hexagonal Hf<sub>2</sub>ScN (P6<sub>3</sub>/mmc), under uniaxial strain of -2.4% in the [11-20] direction by PET-OMAD-S (machine-learned potential) => volume 16.9 Å³/atom
orthorhombic TaNbCN (Pmm2) by PBEsol => Poisson's ratio (Hill average) 0.247, longitudinal speed of sound in a polycrystal 7.144 km/s, transverse speed of sound in a polycrystal 4.142 km/s, elastic Debye temperature 616.3 K
orthorhombic La<sub>6</sub>Tl<sub>3</sub>In (Pmm2) by HISS (remark: doubtful: it relaxed to a cell whose proportions differ from the given one's by over 8%) => calculated band gap 0.00 eV
monoclinic IrSnTe (P2<sub>1</sub>/c), (001) plane strained biaxially by -4.5%, remaining dimensions unchanged by PET-OMat-S (machine-learned potential) => lowest optical phonon at the zone centre (negative if imaginary) 64.87 cm⁻¹
Rb2Ca2PAs (P4mm) by PBEsol (remark: without LO-TO splitting) => highest zone-center phonon 240 cm-1
SrCaAu2Ga2 (P-3m1) by HSE06 => lowest optical phonon at the zone centre (negative if imaginary) 58.21 cm⁻¹
ZrPdAuSn (F-43m) by HSE12s => density of states within about 0.2 eV of the Fermi level 0.302 states/eV per atom, mean Fermi velocity 7.912 10⁵ m/s, shear modulus (Hill average) 21.38 GPa, Young's modulus (Hill average) 61.12 GPa, elastic constant C11 147.9 GPa, elastic constant C12 142.7 GPa
tetragonal Au<sub>2</sub>CdSnSe<sub>4</sub> (I-42m) by HSE06 => volume 27.7 Å³/atom
hexagonal BaPdAs (P-6m2) by r2SCAN => lowest optical phonon at the zone centre (negative if imaginary) 85.32 cm⁻¹
orthorhombic Ca<sub>2</sub>AuNi<sub>2</sub> (Immm) by AM05 => formation energy -0.31 eV/atom
rhombohedral HfSn<sub>2</sub>Te<sub>6</sub> (R-3), under an applied pressure of 2 GPa by r²SCAN+D3(BJ) (remark: without LO-TO splitting) => highest zone-center phonon 182 cm-1
monoclinic Na<sub>2</sub>Li<sub>2</sub>SnO<sub>4</sub> (C2/m), under uniaxial strain of +3% in the [100] direction by SevenNet-0 (machine-learned potential) => volume 12.7 Å³/atom
cubic titanium orthosilicate (TiSiO<sub>4</sub>) (F-43m) by rigid-ion Morse (force field) => lowest optical phonon at the zone centre (negative if imaginary) 80.62 cm⁻¹
trigonal Pt<sub>3</sub>Si<sub>2</sub> (P-3m1) by PET-OMAD-S (machine-learned potential) (remark: doubtful: the cell is unstable against strain in DFT) => elastic constant C11 132.4 GPa, elastic constant C12 367.5 GPa, elastic constant C13 148.2 GPa, elastic constant C33 203.3 GPa, elastic constant C44 -80.38 GPa
trigonal CdHg<sub>2</sub>Te<sub>3</sub> (P3m1) by r2SCAN (remark: without LO-TO splitting) => highest zone-center phonon 144 cm-1
ilmenite LN by r2SCAN => lowest optical phonon at the zone centre (negative if imaginary) 173.8 cm⁻¹, mean electronic relative permittivity 4.153, long-wavelength refractive index (mean over directions) 2.038, birefringence (extraordinary less ordinary index) -0.388 [experimental value: LiNbO3 (R3c): electronic permittivity = 4.5 (single crystal, at 1060 nm, square of refractive index at 1.06 um), refractive index = 2.2 (at 1550 nm), size of the birefringence = 0.09 (single crystal, at 589 nm)]
tetragonal YCuSn (P4/nmm) by LDA => volume 20.6 Å³/atom
rhombohedral ZrNb<sub>2</sub>C<sub>2</sub> (R-3m), at the lattice parameters of TaNb<sub>2</sub>C<sub>2</sub> by PBEsol+DMFT => largest lasting moment of a d shell in the paramagnet 0.000 μB, largest instantaneous moment of a d shell 1.662 μB, mass enhancement of the quasiparticles 1.051
Mo3SnS7Te (P3m1) by r²SCAN+D3(BJ) => volume 19.8 Å³/atom
tetragonal ordered CdSe<sub>0.125</sub>Te<sub>0.875</sub> (P-42m), at the lattice parameters of Hg<sub>8</sub>SeTe<sub>7</sub> by PBEsol => mean distance to the nearest neighbour 2.771 Å, mean distance from the Cd site to its 4 nearest neighbours 2.800 Å
orthorhombic KPSSe<sub>2</sub> (Immm) by HSE06 => calculated smallest direct gap 2.161 eV
orthorhombic magnesium orthosilicate (Mg<sub>2</sub>SiO<sub>4</sub>) (Cmc2<sub>1</sub>), under an applied pressure of 10 GPa by PBE0 => calculated band gap 8.09 eV [experimental value: Mg2SiO4 (forsterite, Pnma) at ambient pressure: band gap = 8.8 eV (298 K, approximate value)]
CaPb3F8 (Pm-3m) by PBEsol => electron effective mass 2.33 m_e
tetragonal Mg<sub>5</sub>Pd (P4/mmm) by PBEsol => resistivity times mean free path, ρλ (along c) 10.77 10⁻¹⁶ Ω m²